Calculated properties

formula  case  functional  remark  average length of the C–Pt bonds anchoring the molecules to the surface [angstrom]  average length of the N–Pt bonds anchoring the molecules to the surface [angstrom]  mean Q$_{Bader}$ of a molecule's largest adsorbed fragment [e]  change in the cell's dipole moment from the uninhibited surface (positive if its positive end points outward) [e Å]
clean Pt(111) surface  full inhibitor layer of bis(dimethylamino)dimethylsilane (bound by SiMe2(NMe2)2 → SiC6H17N2* + ½ H2), 1.67 nm² supercell, coverage of 1.2 molecules/nm²  r²SCAN+rVV10  another form might fill its gaps  2.06  2.22  0.19  2.27